Simulation summary

trigonal Y₃SbBi₂ (P-3m1) was studied in MACE-MPA-0 (machine-learned potential), where its VRH shear modulus G equals 31.34 GPa, its Young's modulus (Voigt–Reuss–Hill average) equals 78.65 GPa, its stiffness matrix element C11 equals 92.94 GPa, its stiffness matrix element C12 equals 28.95 GPa, its stiffness matrix element C13 equals 39.05 GPa and its stiffness matrix element C33 equals 81.50 GPa.
hexagonal ZrCuSn (P6₃mc) was studied in PET-OMat-S (machine-learned potential), where its VRH shear modulus G equals 61.12 GPa, its Young's modulus (Voigt–Reuss–Hill average) equals 152.8 GPa, its stiffness matrix element C11 equals 187.6 GPa, its stiffness matrix element C12 equals 72.79 GPa, its stiffness matrix element C13 equals 65.10 GPa and its stiffness matrix element C33 equals 143.9 GPa.
Within SevenNet-l3i5 (machine-learned potential), tetragonal Mn₃FeNi₂ (P4/mmm) (remark: doubtful: it relaxed to a cell whose proportions differ from the given one's by over 8%) is found to have a VRH shear modulus G of 60.06 GPa, a Young's modulus (Voigt–Reuss–Hill average) of 167.6 GPa, a stiffness matrix element C11 of 328.4 GPa, a stiffness matrix element C12 of 311.3 GPa, a stiffness matrix element C13 of 206.7 GPa and a stiffness matrix element C33 of 328.8 GPa.
monoclinic Sn₂W₂S₃Se₅ (Pm) was studied in r2SCAN+rVV10, where its VRH shear modulus G equals 23.96 GPa, its Young's modulus (Voigt–Reuss–Hill average) equals 59.36 GPa, its highest Γ-point phonon frequency of the simulation cell equals 324.2 cm-1 and its Poisson's ratio νH in the Hill approximation equals 0.239.
cubic MgZr₃C (Pm-3m) was studied in MACE-MPA-0 (machine-learned potential), where its VRH shear modulus G equals 56.34 GPa, its Young's modulus (Voigt–Reuss–Hill average) equals 144.9 GPa, its stiffness matrix element C11 equals 180.4 GPa, its stiffness matrix element C12 equals 78.95 GPa, its stiffness matrix element C44 equals 60.45 GPa and its Poisson's ratio νH in the Hill approximation equals 0.286.
orthorhombic Ca₆Mg₃AgAu₂ (Cmmm) was studied in PET-OMAD-S (machine-learned potential), where its VRH shear modulus G equals 17.28 GPa, its Young's modulus (Voigt–Reuss–Hill average) equals 44.45 GPa, its highest Γ-point phonon frequency of the simulation cell equals 197.5 cm-1, its formation energy referenced to the P4/mmm phases of Ca₂MgAu and Ca₂MgAg equals -1.887 meV per atom, its Poisson's ratio νH in the Hill approximation equals 0.286 and its polycrystalline longitudinal sound velocity equals 3.670 km/s.
triclinic TlInBr₂Cl (P1) was studied in DFT (PBEsol), where its VRH shear modulus G equals 4.33 GPa, its Young's modulus (Voigt–Reuss–Hill average) equals 12.00 GPa, its highest Γ-point phonon frequency of the simulation cell equals 213.6 cm-1, its formation energy referenced to the R3 phases of TlInCl₃ and TlInBr₃ equals 1.419 meV per atom, its Poisson's ratio νH in the Hill approximation equals 0.385 and its polycrystalline longitudinal sound velocity equals 2.140 km/s.
Within DFT (PBEsol), trigonal KNaTeCl₆ (P312) is found to have a VRH shear modulus G of 4.31 GPa, a Young's modulus (Voigt–Reuss–Hill average) of 11.43 GPa, a stiffness matrix element C11 of 20.43 GPa, a stiffness matrix element C12 of 11.75 GPa, a stiffness matrix element C13 of 7.84 GPa and a stiffness matrix element C33 of 11.03 GPa.
Within AM05, monoclinic Li₂BaCdSb₂ (C2/m) (remark: doubtful: the cell is unstable against strain in DFT) is found to have a VRH shear modulus G of 20.03 GPa, a Young's modulus (Voigt–Reuss–Hill average) of 49.89 GPa, a Poisson's ratio νH in the Hill approximation of 0.245, a polycrystalline longitudinal sound velocity of 3.295 km/s, a vt (polycrystal) of 1.914 km/s and a ΘD (elastic) of 214.3 K.
Within DFT (PBEsol), monoclinic BaSrY₂Se₆ (Cm) is found to have a VRH shear modulus G of 13.75 GPa, a Young's modulus (Voigt–Reuss–Hill average) of 35.80 GPa, a Poisson's ratio νH in the Hill approximation of 0.302, a polycrystalline longitudinal sound velocity of 3.217 km/s and a vt (polycrystal) of 1.715 km/s.
Within DFT (PBEsol), cubic SrCaAlNbO₆ (F-43m) is found to have a VRH shear modulus G of 108.8 GPa, a Young's modulus (Voigt–Reuss–Hill average) of 272.3 GPa, a highest Γ-point phonon frequency of the simulation cell of 864.7 cm-1, a Poisson's ratio νH in the Hill approximation of 0.251, a polycrystalline longitudinal sound velocity of 8.112 km/s and a vt (polycrystal) of 4.676 km/s.
Within PET-MAD-S 1.6 (machine-learned potential), tetragonal PtCdAgZn (P4mm) is found to have a VRH shear modulus G of 26.53 GPa, a Young's modulus (Voigt–Reuss–Hill average) of 72.85 GPa, a stiffness matrix element C11 of 144.6 GPa, a stiffness matrix element C12 of 65.06 GPa, a stiffness matrix element C13 of 87.25 GPa and a stiffness matrix element C33 of 99.37 GPa.
Within PET-MAD-S 1.6 (machine-learned potential), rhombohedral VW₂N₃ (R32) is found to have a VRH shear modulus G of 149.5 GPa, a Young's modulus (Voigt–Reuss–Hill average) of 389.6 GPa, a stiffness matrix element C11 of 529.9 GPa, a stiffness matrix element C12 of 224.2 GPa, a stiffness matrix element C13 of 201.8 GPa and a stiffness matrix element C33 of 655.0 GPa.
orthorhombic Al₄GeSnO₁₀ (Amm2) was studied in SevenNet-0+D3(BJ) (machine-learned potential), where its VRH shear modulus G equals 84.27 GPa, its Young's modulus (Voigt–Reuss–Hill average) equals 218.9 GPa, its Poisson's ratio νH in the Hill approximation equals 0.298, its polycrystalline longitudinal sound velocity equals 8.061 km/s, its vt (polycrystal) equals 4.320 km/s and its ΘD (elastic) equals 654.8 K.
cubic HfAuAl (F-43m) was studied in PET-OMAD-S (machine-learned potential), where its VRH shear modulus G equals 64.05 GPa, its Young's modulus (Voigt–Reuss–Hill average) equals 166.1 GPa, its stiffness matrix element C11 equals 207.1 GPa, its stiffness matrix element C12 equals 100.9 GPa, its stiffness matrix element C44 equals 72.59 GPa and its Poisson's ratio νH in the Hill approximation equals 0.297.
CsRb2InCl6 (R3) was studied in DFT (PBEsol), where its VRH shear modulus G equals 5.07 GPa, its Young's modulus (Voigt–Reuss–Hill average) equals 13.68 GPa, its stiffness matrix element C11 equals 25.39 GPa, its stiffness matrix element C12 equals 15.65 GPa and its stiffness matrix element C13 equals 12.07 GPa.